First-principles data

We ran RPBE on the (11-20) face of Mg2CdZnS4 (P3m1) (4.0 Å film) and found that its conduction band minimum below the vacuum level is 2.85 eV.
When the (100) face of SiGeN2O (P2_1) (19.1 Å film) is calculated with r2SCAN meta-GGA, the conduction band minimum below the vacuum level is 3.34 eV.
We ran PBE0@PBE on the (010) face of SiO2 (Cc) (13.2 Å film) and found that its conduction band minimum below the vacuum level is 4.00 eV. In the lab, SiO2 (phase not stated) shows an electron affinity of 0.9 eV.
We ran HSEsol on the (010) face of HfTiO4 (P2_1/m) (5.5 Å film) (remark: doubtful: the cell's symmetry or starting geometry may have kept it from a lower structure) and found that its conduction band minimum below the vacuum level is 3.26 eV.
When the (100) face of Ge2Si (Pmn2_1) (7.8 Å film, hydrogen-capped) is calculated with SCAN, the conduction band minimum below the vacuum level is 3.29 eV.
We ran DFT (PBEsol) on the (001) face of TiO2 (Pnma) (4.5 Å film) and found that its conduction band minimum below the vacuum level is 4.17 eV. As measured, TiO2 (rutile, P42/mnm) has an electron affinity of 4 eV.
When the (11-20) face of 4H-ZnS (9.5 Å film) is calculated with r2SCAN meta-GGA, the conduction band minimum below the vacuum level is 3.23 eV. In the lab, ZnS (cubic, F-43m) shows an electron affinity of 3.9 eV (298 K).
We ran HSE06 hybrid DFT on Te at the Cl position (Te_Cl) in a sheet of PbCl2 (7.14% Te) (remark: doubtful) and found that its conduction band minimum below the vacuum level is 6.25 eV.
We ran PBE+D3(BJ) on a sheet of GdYBr6 (C2) (1 layer) and found that its conduction band minimum below the vacuum level is 5.11 eV.
We ran r2SCAN+D4 on the (11-20) face of Cd5S3Se2 (R-3m) (4.0 Å film) and found that its conduction band minimum below the vacuum level is 4.21 eV.
When the (11-20) face of NaLuS2 (R-3m) (5.7 Å film) is calculated with DFT-LDA, the conduction band minimum below the vacuum level is 3.14 eV.
We ran DFT (PBE) on the (010) face of Hf3ZrO8 (Immm) (6.9 Å film) and found that its conduction band minimum below the vacuum level is 3.41 eV.
When a sheet of InTe (P63/mmc) (3 layers) is calculated with DFT-LDA, the conduction band minimum below the vacuum level is 4.56 eV.
When a sheet of Bi2Te2Se is calculated with DFT (PBE) (remark: doubtful), the conduction band minimum below the vacuum level is 4.41 eV.
We ran WC on the (11-20) face of InAlPAs (P3m1) (8.2 Å film) and found that its conduction band minimum below the vacuum level is 3.81 eV.
When the (010) surface of Mg2Be4P3N (Cm) (3.5 Å film) is calculated with vdW-DF-cx, the conduction band minimum below the vacuum level is 2.88 eV.
When a (110) film of GaBi (about 9 Å thick, with Sb for the outermost Bi) is calculated with DFT (PBEsol), the conduction band minimum below the vacuum level is 4.17 eV.
We ran DFT-LDA on a (11-20) film of CdZnO2 (about 8 Å thick (on the ordered crystal's own axes), with Mg for the outermost Cd) and found that its conduction band minimum below the vacuum level is 4.71 eV.
We ran PBE+D3(BJ) on a sheet of WMoO4 (Cm) (1 layer) and found that its conduction band minimum below the vacuum level is 5.34 eV.
We ran HSE06@PBE on a sheet of PbBrI (R3m) (3 layers) (remark: doubtful) and found that its conduction band minimum below the vacuum level is 3.60 eV.
We ran DFT (PBEsol) on the (11-20) face of HfSiC2 (R3m) (11.5 Å film) and found that its conduction band minimum below the vacuum level is 3.17 eV.
We ran DFT-LDA on the (001) face of trirutile-type MgTa2O6 (18.5 Å film) and found that its conduction band minimum below the vacuum level is 5.17 eV.
We ran DFT (PBEsol) on the (010) face of In3AlAs4 (Cm) (10.5 Å film) and found that its conduction band minimum below the vacuum level is 4.23 eV.
When a (001) film of HfZrO4 (about 8 Å thick ({101} on the underlying tetragonal axes)) is calculated with DFT-LDA, the conduction band minimum below the vacuum level is 3.37 eV.